compound & symmetry & theory & remark & net moment [μB/atom] \\
\hline
tetragonal palladium(IV) fluoride & P4$_{1}$2$_{1}$2, no. 92 & DFT (r2SCAN) & - & 0.00 \\
K2MnCl5 & P4/mmm & r2SCAN+U & - & 0.00 \\
tetragonal AuBe$_{2}$N & I$\bar{4}$2d, no. 122 & DFT (r2SCAN) & - & 0.00 \\
hexagonal Sc$_{2}$In & P6$_{3}$/mmc, no. 194 & DFT (r2SCAN) & - & 0.31 \\
FeCrS3 & R3c & DFT (r2SCAN) & - & 0.00 \\
rhombohedral MnWI$_{6}$ & R$\bar{3}$, no. 148 & r2SCAN+U+rVV10 & the magnetic order is undecided & 0.38 \\
tetragonal KCuCrF$_{6}$ & I$\bar{4}$m2, no. 119 & DFT (r2SCAN) & - & 0.00 \\
tetragonal PdV$_{4}$S$_{8}$ & I$\bar{4}$m2, no. 119 & DFT (r2SCAN) & - & 0.47 \\
PbI2 & P42/mnm & r2SCAN+rVV10 & - & 0.00 \\
tetragonal TiMnH$_{4}$ & P4/mmm, no. 123 & DFT (r2SCAN) & - & 0.00 \\
tetragonal Sr$_{2}$Hg$_{2}$Te$_{3}$F$_{2}$ & I$\bar{4}$m2, no. 119 & DFT (r2SCAN) & - & 0.00 \\
orthorhombic GdRe$_{4}$GeSi & Cmmm, no. 65 & DFT (r2SCAN) & - & 0.00 \\